Simulation summary

When Al3GaN2As2 (#35) is calculated with HSE06, the mean density of states in a window of roughly ±0.2 eV centred on E_F is 0.092 states/eV per atom.
We ran HSEsol on Pd3Se2 (#155) (at a pressure of 5 GPa) and found that its mean density of states in a window of roughly ±0.2 eV centred on E_F is 0.267 states/eV per atom.
When Nb3Te2 (#139) (-1% biaxial strain parallel to (001)) is calculated with r²SCAN+rVV10, the mean density of states in a window of roughly ±0.2 eV centred on E_F is 0.443 states/eV per atom.
We ran SCAN on LaCo (R-3m) (remark: doubtful: the average over energy may be far from the value at the Fermi level itself, and can even change the other way) and found that its mean density of states in a window of roughly ±0.2 eV centred on E_F is 1.411 states/eV per atom.
When CdZnGaAl2 (#107) is calculated with HSE06, the mean density of states in a window of roughly ±0.2 eV centred on E_F is 0.216 states/eV per atom.
We ran vdW-DF2 on TaW6 (#166) and found that its mean density of states in a window of roughly ±0.2 eV centred on E_F is 0.417 states/eV per atom.
We ran vdW-DF-C09 on MgRhF6 (#148) and found that its mean density of states in a window of roughly ±0.2 eV centred on E_F is 0.819 states/eV per atom, its spin polarization P close to the Fermi level is -93.39 % and its largest atomic spin magnetic moment is 0.627 μB.
When MgHfPd2 (#225) (+2% biaxial strain parallel to (111)) is calculated with r²SCAN-L, the mean density of states in a window of roughly ±0.2 eV centred on E_F is 0.586 states/eV per atom, the average electron speed at the Fermi level is 5.945 10⁵ m/s, the strain energy E_s is 8.254 meV/atom and the mean biaxial stress (tension positive) is 3.923 GPa.